Task: estimate the LDA (VWN) result for Fe3Mn [P2/m].
Answer: magnetic moment per atom 1.74 μB per atom

Task: estimate the HSEsol result for Mn4C3O [Cmmm].
Answer: magnetic moment per atom 1.66 μB per atom